Computed values

| formula | symmetry | functional | result |
|---|---|---|---|
| Be7V3Si2 | R3m | r2SCAN | r2SCAN square-wire resistivity ρ (w = 8 nm, T = 300 K) 44.2 μΩ-cm |
| AlMgB4 | P6/mmm | r2SCAN | r2SCAN square-wire resistivity ρ (w = 8 nm, T = 300 K) 17.3 μΩ-cm |
| zirconium diboride (ZrB2) | I4_1/amd | r2SCAN | r2SCAN square-wire resistivity ρ (w = 8 nm, T = 300 K) 70.4 μΩ-cm |
| Cu3SiS4 | I-42m | r2SCAN | r2SCAN square-wire resistivity ρ (w = 8 nm, T = 300 K) 82.1 μΩ-cm |
| Ti4ZnB6 | Cmmm | r2SCAN | r2SCAN square-wire resistivity ρ (w = 8 nm, T = 300 K) 35.4 μΩ-cm |
| AlMg2Li4Si | P-4m2 | r2SCAN | r2SCAN square-wire resistivity ρ (w = 8 nm, T = 300 K) 25.8 μΩ-cm; phonon-limited resistivity–density product at 300 K 21.3 μΩ cm g/cm³ |
| Sc2NS | R-3m | r2SCAN | r2SCAN square-wire resistivity ρ (w = 8 nm, T = 300 K) 36.4 μΩ-cm |
| AlPtSc | Cmcm | r2SCAN | r2SCAN square-wire resistivity ρ (w = 8 nm, T = 300 K) 39.1 μΩ-cm |
| HoNiC2 | Amm2 | r2SCAN | r2SCAN square-wire resistivity ρ (w = 8 nm, T = 300 K) 49.9 μΩ-cm |
| Ti2CN | R-3m | r2SCAN | r2SCAN square-wire resistivity ρ (w = 8 nm, T = 300 K) 24.1 μΩ-cm |
| ReCa2C2 | Pnma | r2SCAN | r2SCAN square-wire resistivity ρ (w = 8 nm, T = 300 K) 21.7 μΩ-cm |
| Al9Cu6MgTb2 | P6/mmm | r2SCAN | r2SCAN square-wire resistivity ρ (w = 8 nm, T = 300 K) 23.8 μΩ-cm |